Computed values

the gas-phase dissociative electron attachment e⁻ + AlMe2Cl → AlMe2 + Cl⁻ was studied in ωB97M-V//ωB97X-D3(BJ) (remark: not checked against measurements), where its thermochemical reaction threshold ΔE(0 K) equals 1.78 eV.
the reaction GeF₂Br₂(g) + e⁻ → GeF₂Br⁺(g) + Br(g) + 2e⁻ was studied in ωB97M-V//ωB97X-D3(BJ) (remark: not checked against measurements), where its thermochemical reaction threshold ΔE(0 K) equals 12.36 eV.